First-principles data

Calculations on FeAg (P4/mmm) with DFT-PBE (remark: doubtful: it includes the strain energy of another functional's geometry) yield a mixing energy relative to Ag and Fe in the Fm-3m structure of 335.1 meV per atom.